The (100) surface plane of SiSn in Pmma, no. 51 (hydrogen-terminated film, 4.2 Å thick) was studied in PBEsol, where its CBM depth below vacuum equals 3.86 eV.
Within PBE, the (110) surface of zinc-blende HgSe in F-43m (6.6 Å film) is found to have a CBM depth below vacuum of 4.70 eV.
Within SCAN, the (100) surface plane of KRbS3 in Cmc2_1, no. 36 (7.4 Å thick film) is found to have a CBM depth below vacuum of 2.73 eV.
The (111) surface of diamond cubic Si in Fd-3m (9.5 Å film, hydrogen-capped) was studied in PBEsol, where its CBM depth below vacuum equals 3.79 eV.
As measured, GaSe (phase not stated) has an electron affinity of 3.35 eV. Within PBE+D3(BJ), an isolated sheet of β-GaSe in P6_3/mmc, no. 194 (1-layer) is found to have a CBM depth below vacuum of 3.79 eV.
The (11-20) surface plane of MgPbSeTe in R3m, no. 160 (8.5 Å thick film) was studied in PBE, where its CBM depth below vacuum equals 3.48 eV.
Within rev-vdW-DF2, an isolated sheet of BrCrS in Pmmn, no. 59 (1-layer) is found to have a CBM depth below vacuum of 5.50 eV.
A sheet of 2H-WSSe in P63mc (3 layers) was studied in LDA (remark: doubtful), where its CBM depth below vacuum equals 3.62 eV.
The (11-20) surface of Mg2AsI in R3m (4.4 Å film) was studied in HSE06, where its CBM depth below vacuum equals 3.12 eV.
The (100) surface plane of Cl3GeRb in P2_1/m, no. 11 (16.4 Å thick film) was studied in SCAN, where its CBM depth below vacuum equals 2.01 eV.
Within PBEsol, a sheet of Cr2F3Cl3 (remark: doubtful) is found to have a CBM depth below vacuum of 4.73 eV.
Measurements on OSn (P4/nmm) find an electron affinity of 3.8 eV (printed film about 4 nm thick, UPS). Within HSE06@PBE, an isolated sheet of OSn in Pmn2_1, no. 31 (1-layer) is found to have a CBM depth below vacuum of 2.62 eV.